First-principles data

orthorhombic RbSnBr3 (Pmc2_1, no. 26) by HSE06 hybrid DFT → computed least direct gap 1.76 eV
rhombohedral BaHfCl6 (R-3, no. 148) by HSE06 hybrid DFT → computed least direct gap 5.61 eV
rhombohedral LuInS2 (R-3m, no. 166) by HSE06 hybrid DFT → computed least direct gap 2.57 eV
Cu3P (Pm-3m) by HSE06 hybrid DFT → computed least direct gap 1.27 eV
cubic BaF2 by HSE06 hybrid DFT → computed least direct gap 8.95 eV; vs lab value: smallest direct gap = 11.0 eV (fluorite, single crystal, Γ15-Γ1 interband transition, above exciton peak, reflection spectra)
cubic perovskite KPaO3 by HSE06 hybrid DFT → computed least direct gap 5.36 eV
monoclinic In2P2O7 (P2_1/c, no. 14) by HSE06 hybrid DFT → computed least direct gap 4.87 eV
trigonal CaMg2P2 (P-3m1, no. 164) by HSE06 hybrid DFT → computed least direct gap 3.19 eV
triclinic SnHPO3·H2O (P1, no. 1) by HSE06 hybrid DFT → computed least direct gap 5.53 eV
rhombohedral CdSnS3 (R-3, no. 148) by HSE06 hybrid DFT → computed least direct gap 1.65 eV
rhombohedral KGeF3 (R3m, no. 160) by HSE06 hybrid DFT → computed least direct gap 5.59 eV
rhombohedral YScO3 (R3c, no. 161) by HSE06 hybrid DFT → computed least direct gap 6.27 eV